Calculated properties

Calculations on the neutral Rh vacancy (VRh) in MgTaRh2 (No. 139) (32-atom cell) with HSE06 yield a DOS near E_F (about ±0.4 eV) of 0.279 states/eV per atom.
With HSE06+D3(BJ), we obtain for As substituting for S (site 6 of 8) in Hf2ZrTaS8 (Cm) (1 in 16) a DOS near E_F (about ±0.4 eV) of 0.175 states/eV per atom.
With rMS-RPBEl, we obtain for the neutral P vacancy (VP) in Y3PBi2 (No. 164) (24-atom cell) a DOS near E_F (about ±0.4 eV) of 0.301 states/eV per atom.
Calculations on the neutral Ir vacancy (VIr) (5-fold site) in ThIr2Ge2 (No. 129) (40-atom cell) with r²SCAN yield a DOS near E_F (about ±0.4 eV) of 0.467 states/eV per atom.
Calculations on a Ni substitutional on Co (NiCo) in CoPt3 (No. 47) (1 in 8) with PBEsol yield a DOS near E_F (about ±0.4 eV) of 1.292 states/eV per atom, a spin polarization near E_F of -23.45 %, a total spin magnetic moment of the cell of 21.54 Bohr magnetons and a maximum local spin moment of 1.998 Bohr magnetons.
With r²SCAN, we obtain for N substituting for O (site 1 of 4) in HfW2RuO8 (Cmm2) (1 in 16) a DOS near E_F (about ±0.4 eV) of 0.293 states/eV per atom.
Calculations on Zr2TiCN2 (P3m1) with r²SCAN yield a DOS near E_F (about ±0.4 eV) of 0.307 states/eV per atom.
Calculations on a neutral Pd-on-Co antisite (next to 1 Pd and 6 Te) in Co2PdNiTe6 (R3) (30-atom cell) with SG4 yield a DOS near E_F (about ±0.4 eV) of 0.646 states/eV per atom.